Relaxed structures from a DFT study of Cr on Si's site at the Si core of the Frank partial of vacancy type in SiC (P63mc)

They can include metastable forms and reference structures, such as a clean host or a free molecule. Learned potentials proposed many of the starting structures, and made any amorphous part.

The defect in the perfect supercell (C384CrSi383, charge -2, net moment 4 μB), relaxed in r2SCAN:
768
Lattice="15.992 -20.1532 0 15.992 20.1532 0 0 0 12.3107" pbc="T T T"
Si 17.767 -17.636 0.004
C 17.77 -15.732 0
Si 15.992 -15.117 0
C 10.661 -13.227 0
C 15.992 -13.223 0
C 21.324 -13.223 -0.001
Si 14.216 -12.596 0
Si 19.546 -12.596 0
C 8.885 -10.702 0
C 14.215 -10.7 0
C 19.546 -10.699 0
Si 10.661 -10.077 0
Si 15.992 -10.078 0
Si 21.323 -10.077 0
C 10.662 -8.189 0
C 15.992 -8.188 0
C 21.323 -8.188 0
Si 7.106 -7.557 -0.001
Si 12.438 -7.558 0
Si 17.769 -7.558 0
Si 23.101 -7.557 0.001
C 12.441 -5.663 0
C 17.769 -5.663 0.001
C 23.098 -5.663 0.001
Si 5.33 -5.036 0.004
Si 10.662 -5.04 -0.001
Si 15.993 -5.04 0
Si 21.324 -5.039 0.001
Si 26.659 -5.037 0.001
C 10.667 -3.151 -0.001
C 15.993 -3.151 0
C 21.32 -3.151 0.001
C 26.646 -3.15 0.001
Si 3.563 -2.522 0.014
Si 14.216 -2.52 0
Si 19.546 -2.52 0.001
Si 24.878 -2.521 0.001
C 8.887 -0.625 -0.001
C 14.216 -0.626 0
C 19.545 -0.626 0
C 24.874 -0.625 0.001
C 30.206 -0.624 0
Si 0.011 0.002 0.022
Si 5.325 -0.003 -0.001
Si 10.66 -0.003 -0.001
Si 15.992 -0.002 0
Si 21.323 -0.002 0.001
Si 26.658 -0.005 0.002
C 5.336 1.893 -0.001
C 10.663 1.887 0
C 15.993 1.886 0
C 21.322 1.887 0.001
C 26.653 1.888 0.001
Si 7.107 2.518 -0.001
Si 12.438 2.518 0
Si 17.769 2.518 0
Si 23.102 2.517 0.001
Si 28.435 2.516 0.002
C 7.111 4.415 -0.001
C 12.439 4.412 0
C 17.769 4.411 0
C 23.1 4.412 0.001
C 28.43 4.416 0
Si 5.332 5.039 0
Si 10.661 5.036 0
Si 15.992 5.037 0
Si 21.324 5.037 0
Si 26.656 5.036 0.001
C 10.662 6.924 0
C 15.992 6.923 0
C 21.323 6.924 0
Si 8.885 7.557 0
Si 14.216 7.557 0.001
Si 19.546 7.557 0
Si 24.877 7.557 0
C 14.215 9.447 0.001
C 19.547 9.448 0
C 8.884 9.451 0
Si 10.663 10.077 0.001
Si 15.993 10.079 0.001
Si 21.323 10.075 -0.001
C 10.661 11.963 0.001
C 15.992 11.959 0
Si 12.442 12.598 0.001
Si 17.77 12.604 0.001
C 12.436 14.488 0.001
Si 15.992 15.129 0.005
Si 14.228 17.625 0.002
Si 15.109 -17.636 1.54
C 15.103 -15.733 1.54
Si 13.329 -15.117 1.54
Si 18.659 -15.117 1.539
C 13.326 -13.225 1.539
C 18.659 -13.223 1.539
Si 11.55 -12.596 1.539
Si 16.881 -12.596 1.539
C 11.55 -10.701 1.539
C 16.881 -10.699 1.539
C 22.211 -10.7 1.539
Si 7.995 -10.078 1.539
Si 13.326 -10.078 1.539
Si 18.658 -10.078 1.539
C 7.998 -8.191 1.539
C 13.327 -8.188 1.539
C 18.657 -8.188 1.539
C 23.988 -8.189 1.54
Si 9.772 -7.558 1.539
Si 15.104 -7.558 1.539
Si 20.435 -7.558 1.539
Si 25.768 -7.556 1.54
C 9.777 -5.664 1.538
C 15.105 -5.663 1.539
C 20.434 -5.663 1.539
C 25.763 -5.664 1.54
Si 7.996 -5.04 1.538
Si 13.327 -5.04 1.539
Si 18.658 -5.04 1.539
Si 23.991 -5.039 1.54
C 2.823 -3.194 1.528
C 8.005 -3.151 1.538
C 13.329 -3.151 1.539
C 18.657 -3.151 1.539
C 23.984 -3.151 1.54
C 29.309 -3.152 1.543
Si 6.218 -2.524 1.534
Si 11.55 -2.521 1.538
Si 16.881 -2.52 1.539
Si 22.212 -2.52 1.539
Si 27.548 -2.523 1.541
C 6.223 -0.624 1.537
C 11.552 -0.625 1.538
C 16.881 -0.626 1.539
C 22.209 -0.625 1.539
C 27.539 -0.625 1.54
C 0.893 -0.483 1.54
Si 2.648 0.007 1.534
Si 7.992 -0.003 1.538
Si 13.326 -0.002 1.539
Si 18.658 -0.002 1.539
Si 23.99 -0.003 1.54
Si 29.329 -0.009 1.54
C 2.685 1.914 1.539
C 7.999 1.888 1.538
C 13.328 1.886 1.539
C 18.657 1.886 1.539
C 23.988 1.887 1.54
C 29.318 1.89 1.54
Si 4.445 2.527 1.539
Si 9.772 2.517 1.539
Si 15.104 2.518 1.539
Si 20.435 2.518 1.539
Si 25.768 2.516 1.54
C 4.45 4.425 1.539
C 9.775 4.413 1.539
C 15.104 4.411 1.539
C 20.434 4.412 1.539
C 25.765 4.413 1.54
Si 7.996 5.037 1.539
Si 13.327 5.037 1.539
Si 18.658 5.037 1.539
Si 23.99 5.036 1.539
C 7.997 6.926 1.539
C 13.327 6.923 1.539
C 18.658 6.923 1.539
C 23.988 6.925 1.539
Si 6.219 7.558 1.539
Si 11.55 7.557 1.539
Si 16.881 7.558 1.539
Si 22.212 7.557 1.539
C 11.549 9.449 1.539
C 16.881 9.447 1.539
C 22.212 9.449 1.539
Si 7.997 10.076 1.539
Si 13.328 10.077 1.54
Si 18.657 10.079 1.539
C 13.325 11.958 1.54
C 18.66 11.959 1.539
Si 15.104 12.602 1.54
Si 20.439 12.594 1.539
C 15.097 14.48 1.541
C 20.45 14.466 1.538
Si 13.334 15.119 1.54
Si 18.655 15.14 1.537
Cr 16.884 17.604 1.545
C 15.984 -18.241 3.092
Si 17.767 -17.635 3.074
C 17.77 -15.732 3.079
Si 15.992 -15.117 3.079
C 10.661 -13.227 3.078
C 15.992 -13.223 3.079
C 21.324 -13.223 3.079
Si 14.215 -12.596 3.078
Si 19.546 -12.596 3.078
C 8.885 -10.702 3.078
C 14.215 -10.699 3.078
C 19.546 -10.699 3.078
Si 10.661 -10.077 3.078
Si 15.992 -10.078 3.078
Si 21.323 -10.077 3.078
C 10.662 -8.189 3.078
C 15.992 -8.188 3.078
C 21.323 -8.188 3.078
Si 7.106 -7.557 3.078
Si 12.438 -7.558 3.078
Si 17.769 -7.558 3.078
Si 23.101 -7.557 3.078
C 7.115 -5.666 3.079
C 12.441 -5.663 3.078
C 17.769 -5.663 3.078
C 23.098 -5.663 3.078
Si 5.329 -5.039 3.071
Si 10.662 -5.04 3.077
Si 15.993 -5.04 3.078
Si 21.324 -5.039 3.078
Si 26.658 -5.037 3.079
C 5.36 -3.152 3.089
C 10.666 -3.151 3.078
C 15.993 -3.151 3.078
C 21.32 -3.151 3.078
C 26.645 -3.15 3.08
Si 3.568 -2.525 3.056
Si 8.885 -2.521 3.077
Si 14.216 -2.52 3.077
Si 19.546 -2.52 3.078
Si 24.878 -2.521 3.079
C 3.558 -0.621 3.074
C 8.887 -0.625 3.077
C 14.216 -0.626 3.077
C 19.545 -0.626 3.078
C 24.874 -0.625 3.079
C 30.202 -0.621 3.082
Si 0.005 0.004 3.057
Si 5.324 -0.004 3.075
Si 10.66 -0.003 3.077
Si 15.992 -0.002 3.078
Si 21.323 -0.002 3.078
Si 26.657 -0.005 3.078
C 5.336 1.891 3.077
C 10.663 1.887 3.078
C 15.993 1.886 3.078
C 21.322 1.887 3.078
C 26.653 1.888 3.079
Si 7.106 2.517 3.078
Si 12.438 2.518 3.078
Si 17.769 2.518 3.078
Si 23.102 2.517 3.078
Si 28.435 2.516 3.078
C 7.111 4.415 3.078
C 12.439 4.412 3.078
C 17.769 4.411 3.078
C 23.1 4.412 3.078
C 28.43 4.416 3.079
Si 5.332 5.039 3.078
Si 10.661 5.036 3.078
Si 15.992 5.037 3.078
Si 21.324 5.037 3.078
Si 26.656 5.036 3.078
C 10.662 6.924 3.078
C 15.992 6.923 3.078
C 21.323 6.924 3.078
Si 8.885 7.557 3.078
Si 14.216 7.557 3.078
Si 19.546 7.557 3.078
Si 24.877 7.557 3.078
C 14.215 9.447 3.078
C 19.547 9.448 3.078
C 8.884 9.451 3.078
Si 10.662 10.076 3.078
Si 15.993 10.079 3.078
Si 21.323 10.075 3.079
C 10.66 11.963 3.079
C 15.992 11.959 3.08
C 21.326 11.956 3.081
Si 12.442 12.598 3.079
Si 17.769 12.605 3.077
C 12.436 14.487 3.08
C 17.77 14.485 3.078
Si 15.989 15.134 3.075
Si 14.223 17.629 3.085
C 15.903 16.952 3.19
Si 15.103 -17.628 4.619
C 15.1 -15.729 4.622
Si 13.326 -15.115 4.619
Si 18.656 -15.117 4.616
C 13.325 -13.223 4.617
C 18.658 -13.224 4.617
Si 11.55 -12.596 4.617
Si 16.881 -12.596 4.617
C 11.55 -10.7 4.617
C 16.881 -10.699 4.617
C 22.212 -10.7 4.617
Si 7.995 -10.077 4.617
Si 13.326 -10.078 4.617
Si 18.658 -10.078 4.617
C 7.998 -8.19 4.617
C 13.327 -8.188 4.617
C 18.657 -8.188 4.617
C 23.987 -8.189 4.617
Si 9.772 -7.558 4.617
Si 15.104 -7.558 4.617
Si 20.435 -7.558 4.617
Si 25.767 -7.557 4.617
C 9.777 -5.664 4.617
C 15.105 -5.663 4.617
C 20.433 -5.663 4.617
C 25.762 -5.664 4.618
Si 7.996 -5.039 4.616
Si 13.327 -5.04 4.617
Si 18.658 -5.04 4.617
Si 23.99 -5.039 4.617
C 8.008 -3.151 4.62
C 13.329 -3.151 4.616
C 18.657 -3.151 4.617
C 23.983 -3.151 4.618
C 2.665 -3.146 4.609
C 29.286 -3.149 4.63
Si 6.226 -2.522 4.617
Si 11.551 -2.52 4.616
Si 16.881 -2.52 4.616
Si 22.211 -2.52 4.617
Si 27.534 -2.522 4.624
C 0.885 -0.624 4.614
C 6.223 -0.624 4.616
C 11.552 -0.625 4.616
C 16.881 -0.626 4.616
C 22.209 -0.625 4.617
C 27.536 -0.624 4.619
Si 2.659 -0.01 4.606
Si 7.994 -0.003 4.616
Si 13.326 -0.002 4.616
Si 18.658 -0.002 4.617
Si 23.989 -0.003 4.617
Si 29.323 -0.005 4.613
C 2.665 1.89 4.615
C 7.999 1.888 4.617
C 13.328 1.886 4.617
C 18.657 1.886 4.617
C 23.987 1.887 4.617
C 29.316 1.892 4.62
Si 4.439 2.515 4.614
Si 9.772 2.517 4.617
Si 15.104 2.518 4.617
Si 20.435 2.518 4.617
Si 25.768 2.516 4.617
C 4.443 4.416 4.616
C 9.774 4.413 4.617
C 15.104 4.411 4.617
C 20.434 4.412 4.617
C 25.765 4.413 4.617
Si 7.996 5.036 4.617
Si 13.327 5.037 4.617
Si 18.658 5.037 4.617
Si 23.99 5.036 4.617
C 7.997 6.926 4.617
C 13.327 6.923 4.617
C 18.658 6.923 4.617
C 23.988 6.925 4.617
Si 6.22 7.558 4.617
Si 11.55 7.556 4.617
Si 16.881 7.557 4.617
Si 22.212 7.556 4.617
C 11.548 9.448 4.617
C 16.881 9.447 4.617
C 22.212 9.448 4.618
Si 7.997 10.076 4.617
Si 13.327 10.075 4.617
Si 18.657 10.078 4.617
C 13.323 11.955 4.618
C 18.658 11.96 4.617
Si 15.102 12.594 4.622
Si 20.432 12.599 4.615
C 15.095 14.464 4.627
C 20.435 14.49 4.615
Si 13.331 15.118 4.619
Si 18.65 15.121 4.607
Si 16.857 17.624 4.611
Si 3.546 -2.521 6.146
Si 15.994 20.146 6.149
C 15.99 -18.263 6.157
Si 17.767 -17.639 6.153
C 17.768 -15.737 6.155
Si 15.991 -15.115 6.157
C 10.661 -13.227 6.156
C 15.993 -13.223 6.157
C 21.323 -13.226 6.156
Si 14.216 -12.596 6.156
Si 19.546 -12.597 6.156
C 8.885 -10.702 6.156
C 14.216 -10.7 6.156
C 19.546 -10.7 6.156
Si 10.661 -10.077 6.156
Si 15.992 -10.078 6.155
Si 21.323 -10.078 6.156
C 10.663 -8.189 6.156
C 15.992 -8.188 6.155
C 21.322 -8.188 6.156
Si 7.106 -7.556 6.155
Si 12.438 -7.558 6.155
Si 17.769 -7.558 6.156
Si 23.101 -7.558 6.156
C 7.109 -5.663 6.155
C 12.441 -5.663 6.156
C 17.769 -5.663 6.156
C 23.097 -5.663 6.156
Si 5.326 -5.037 6.152
Si 10.662 -5.039 6.155
Si 15.993 -5.04 6.155
Si 21.323 -5.039 6.156
Si 26.654 -5.038 6.158
C 10.668 -3.151 6.156
C 15.993 -3.151 6.155
C 21.319 -3.151 6.155
C 26.637 -3.151 6.162
C 5.333 -3.149 6.154
Si 8.888 -2.52 6.156
Si 14.217 -2.52 6.155
Si 19.545 -2.52 6.155
Si 24.872 -2.521 6.159
C 3.554 -0.623 6.153
C 8.888 -0.625 6.155
C 14.217 -0.625 6.155
C 19.544 -0.625 6.155
C 24.872 -0.625 6.157
C 30.205 -0.625 6.156
Si 5.326 -0.005 6.153
Si 10.661 -0.002 6.155
Si 15.992 -0.002 6.155
Si 21.323 -0.002 6.156
Si 26.655 -0.003 6.156
C 5.331 1.888 6.155
C 10.663 1.887 6.155
C 15.993 1.886 6.155
C 21.322 1.887 6.156
C 26.651 1.888 6.157
Si 7.105 2.516 6.155
Si 12.438 2.518 6.155
Si 17.77 2.518 6.156
Si 23.101 2.518 6.156
Si 28.432 2.517 6.156
C 7.108 4.413 6.155
C 12.439 4.412 6.156
C 17.769 4.411 6.156
C 23.099 4.413 6.156
C 28.428 4.416 6.157
Si 5.329 5.035 6.155
Si 10.661 5.036 6.156
Si 15.993 5.037 6.155
Si 21.323 5.037 6.156
Si 26.654 5.036 6.156
C 10.662 6.924 6.156
C 15.992 6.922 6.156
C 21.323 6.924 6.156
Si 8.885 7.557 6.156
Si 14.216 7.557 6.156
Si 19.546 7.558 6.156
Si 24.877 7.557 6.156
C 14.215 9.447 6.156
C 19.547 9.449 6.156
C 8.884 9.451 6.156
Si 10.662 10.076 6.156
Si 15.994 10.075 6.157
Si 21.322 10.078 6.155
C 10.659 11.962 6.156
C 15.993 11.955 6.159
C 21.323 11.963 6.155
Si 12.44 12.597 6.156
Si 17.768 12.599 6.154
C 12.432 14.486 6.158
C 17.768 14.489 6.154
Si 15.985 15.114 6.151
C 15.988 17.001 6.171
Si 14.211 17.628 6.152
Si 15.106 -17.638 7.695
C 15.103 -15.737 7.695
Si 13.327 -15.118 7.695
Si 18.656 -15.118 7.694
C 13.327 -13.226 7.695
C 18.658 -13.226 7.694
Si 11.55 -12.597 7.695
Si 16.881 -12.595 7.695
C 11.55 -10.701 7.694
C 16.881 -10.699 7.694
C 22.211 -10.701 7.695
Si 7.995 -10.077 7.694
Si 13.327 -10.078 7.694
Si 18.658 -10.077 7.695
C 7.997 -8.189 7.694
C 13.328 -8.188 7.694
C 18.657 -8.188 7.695
C 23.987 -8.19 7.695
Si 9.772 -7.557 7.694
Si 15.104 -7.558 7.694
Si 20.435 -7.558 7.695
Si 25.766 -7.557 7.695
C 9.775 -5.663 7.694
C 15.105 -5.663 7.694
C 20.433 -5.663 7.695
C 25.759 -5.665 7.696
Si 7.994 -5.038 7.693
Si 13.328 -5.04 7.694
Si 18.658 -5.039 7.695
Si 23.987 -5.039 7.695
C 13.331 -3.151 7.694
C 18.656 -3.151 7.695
C 23.978 -3.151 7.696
C 29.312 -3.152 7.697
C 2.667 -3.149 7.692
C 8 -3.15 7.693
Si 6.216 -2.521 7.692
Si 11.553 -2.52 7.693
Si 16.881 -2.52 7.694
Si 22.208 -2.52 7.695
Si 27.54 -2.523 7.696
C 0.887 -0.624 7.694
C 6.221 -0.624 7.693
C 11.553 -0.625 7.693
C 16.881 -0.626 7.694
C 22.208 -0.625 7.695
C 27.539 -0.625 7.695
Si 2.663 -0.007 7.693
Si 7.994 -0.003 7.693
Si 13.327 -0.002 7.694
Si 18.657 -0.002 7.694
Si 23.988 -0.002 7.695
Si 29.323 -0.006 7.695
C 2.665 1.889 7.694
C 7.997 1.888 7.694
C 13.328 1.886 7.694
C 18.657 1.886 7.695
C 23.986 1.888 7.695
C 29.317 1.889 7.695
Si 4.439 2.515 7.694
Si 9.771 2.517 7.694
Si 15.104 2.518 7.694
Si 20.435 2.518 7.695
Si 25.766 2.517 7.695
C 4.442 4.414 7.694
C 9.774 4.412 7.694
C 15.104 4.411 7.694
C 20.434 4.411 7.695
C 25.763 4.414 7.695
Si 7.995 5.036 7.694
Si 13.327 5.037 7.694
Si 18.658 5.037 7.695
Si 23.989 5.037 7.695
C 7.997 6.925 7.694
C 13.327 6.923 7.695
C 18.658 6.922 7.695
C 23.988 6.925 7.695
Si 6.219 7.556 7.694
Si 11.55 7.557 7.695
Si 16.881 7.556 7.695
Si 22.211 7.557 7.694
C 11.55 9.449 7.695
C 16.882 9.445 7.695
C 22.212 9.45 7.694
Si 7.997 10.076 7.695
Si 13.328 10.076 7.695
Si 18.657 10.078 7.694
C 13.326 11.96 7.695
C 18.658 11.962 7.694
Si 15.105 12.597 7.695
Si 20.432 12.599 7.694
C 15.101 14.486 7.696
C 20.435 14.49 7.693
Si 13.327 15.114 7.696
Si 18.651 15.118 7.694
Si 16.874 17.629 7.696
C 15.99 -18.263 9.233
Si 17.768 -17.638 9.235
C 17.768 -15.737 9.233
Si 15.991 -15.116 9.233
C 10.661 -13.227 9.233
C 15.993 -13.223 9.232
C 21.323 -13.226 9.233
Si 14.216 -12.596 9.233
Si 19.546 -12.597 9.233
C 8.885 -10.702 9.233
C 14.216 -10.7 9.233
C 19.546 -10.7 9.233
Si 10.661 -10.077 9.233
Si 15.992 -10.078 9.233
Si 21.323 -10.078 9.233
C 10.663 -8.189 9.232
C 15.992 -8.188 9.233
C 21.322 -8.188 9.233
Si 7.106 -7.556 9.233
Si 12.438 -7.558 9.233
Si 17.769 -7.558 9.233
Si 23.101 -7.558 9.234
C 7.11 -5.663 9.232
C 12.441 -5.663 9.232
C 17.769 -5.663 9.233
C 23.097 -5.664 9.234
Si 5.327 -5.036 9.235
Si 10.662 -5.039 9.232
Si 15.993 -5.04 9.233
Si 21.323 -5.039 9.234
Si 26.654 -5.038 9.234
C 10.669 -3.151 9.23
C 15.993 -3.151 9.233
C 21.319 -3.151 9.234
C 26.64 -3.151 9.231
C 5.335 -3.149 9.23
Si 3.549 -2.522 9.238
Si 8.889 -2.52 9.23
Si 14.216 -2.52 9.233
Si 19.545 -2.52 9.234
Si 24.873 -2.521 9.232
C 3.554 -0.624 9.232
C 8.889 -0.624 9.231
C 14.216 -0.625 9.233
C 19.544 -0.625 9.233
C 24.873 -0.625 9.233
C 30.206 -0.625 9.234
Si 0.004 -0.008 9.241
Si 5.327 -0.005 9.233
Si 10.661 -0.002 9.232
Si 15.992 -0.002 9.233
Si 21.323 -0.002 9.234
Si 26.656 -0.004 9.235
C 5.331 1.889 9.233
C 10.664 1.887 9.232
C 15.993 1.886 9.233
C 21.322 1.887 9.234
C 26.651 1.888 9.233
Si 7.105 2.516 9.233
Si 12.438 2.518 9.233
Si 17.77 2.518 9.233
Si 23.101 2.518 9.234
Si 28.432 2.516 9.235
C 7.109 4.414 9.233
C 12.439 4.412 9.233
C 17.769 4.411 9.233
C 23.099 4.413 9.234
C 28.428 4.415 9.233
Si 5.329 5.035 9.234
Si 10.662 5.036 9.233
Si 15.993 5.037 9.233
Si 21.323 5.037 9.233
Si 26.654 5.036 9.233
C 10.662 6.924 9.233
C 15.992 6.922 9.233
C 21.323 6.924 9.233
Si 8.885 7.557 9.233
Si 14.216 7.557 9.233
Si 19.546 7.557 9.233
Si 24.877 7.557 9.233
C 14.215 9.447 9.233
C 19.547 9.449 9.233
C 8.884 9.451 9.233
Si 10.662 10.076 9.234
Si 15.994 10.075 9.233
Si 21.322 10.077 9.233
C 10.66 11.962 9.234
C 15.993 11.955 9.232
C 21.324 11.963 9.233
Si 12.44 12.597 9.235
Si 17.768 12.599 9.235
C 12.433 14.487 9.234
C 17.768 14.489 9.234
Si 15.987 15.115 9.24
C 15.991 17.002 9.223
Si 14.215 17.628 9.239
Si 15.104 -17.629 10.771
C 15.101 -15.73 10.768
Si 13.327 -15.115 10.771
Si 18.656 -15.117 10.773
C 13.326 -13.224 10.772
C 18.658 -13.224 10.771
Si 11.55 -12.596 10.772
Si 16.881 -12.596 10.772
C 11.55 -10.7 10.772
C 16.881 -10.699 10.772
C 22.212 -10.7 10.772
Si 7.995 -10.077 10.771
Si 13.327 -10.078 10.772
Si 18.658 -10.078 10.772
C 7.998 -8.19 10.771
C 13.328 -8.188 10.772
C 18.657 -8.188 10.772
C 23.987 -8.189 10.772
Si 9.772 -7.558 10.771
Si 15.104 -7.558 10.772
Si 20.435 -7.558 10.772
Si 25.767 -7.557 10.773
C 9.777 -5.664 10.77
C 15.105 -5.663 10.772
C 20.433 -5.663 10.773
C 25.762 -5.664 10.773
Si 7.997 -5.038 10.771
Si 13.327 -5.04 10.772
Si 18.658 -5.04 10.773
Si 23.99 -5.039 10.773
C 8.011 -3.15 10.764
C 13.329 -3.151 10.771
C 18.656 -3.151 10.773
C 23.983 -3.151 10.773
C 2.672 -3.149 10.773
C 29.295 -3.15 10.765
Si 6.229 -2.522 10.767
Si 11.551 -2.52 10.771
Si 16.881 -2.52 10.772
Si 22.211 -2.52 10.773
Si 27.538 -2.523 10.769
C 0.887 -0.625 10.775
C 6.225 -0.623 10.769
C 11.552 -0.625 10.771
C 16.881 -0.626 10.772
C 22.209 -0.625 10.772
C 27.538 -0.624 10.772
Si 2.661 -0.009 10.78
Si 7.994 -0.003 10.77
Si 13.326 -0.002 10.772
Si 18.657 -0.002 10.772
Si 23.99 -0.003 10.773
Si 29.326 -0.007 10.779
C 2.666 1.89 10.772
C 7.999 1.888 10.771
C 13.328 1.886 10.772
C 18.657 1.886 10.772
C 23.987 1.887 10.773
C 29.317 1.89 10.771
Si 4.439 2.516 10.774
Si 9.772 2.518 10.771
Si 15.104 2.518 10.772
Si 20.435 2.518 10.773
Si 25.768 2.516 10.773
C 4.444 4.416 10.773
C 9.775 4.413 10.771
C 15.104 4.411 10.772
C 20.434 4.412 10.772
C 25.765 4.413 10.773
Si 7.996 5.036 10.772
Si 13.327 5.037 10.772
Si 18.658 5.037 10.772
Si 23.99 5.036 10.772
C 7.997 6.926 10.772
C 13.327 6.923 10.772
C 18.658 6.923 10.772
C 23.988 6.925 10.772
Si 6.22 7.558 10.771
Si 11.55 7.556 10.772
Si 16.881 7.557 10.773
Si 22.212 7.556 10.772
C 11.548 9.448 10.772
C 16.881 9.447 10.773
C 22.212 9.448 10.771
Si 7.997 10.076 10.772
Si 13.327 10.075 10.773
Si 18.657 10.078 10.772
C 13.323 11.955 10.772
C 18.659 11.959 10.772
Si 15.102 12.594 10.769
Si 20.432 12.599 10.773
C 15.097 14.466 10.765
C 20.437 14.489 10.772
Si 13.332 15.117 10.774
Si 18.652 15.121 10.779
Si 16.869 17.623 10.787
C 15.924 16.951 12.214
C 15.984 -18.243 12.298
C 7.115 -5.666 12.308
C 5.363 -3.15 12.291
Si 8.886 -2.522 12.309
C 3.562 -0.619 12.309
C 21.326 11.956 12.308
C 17.773 14.483 12.309
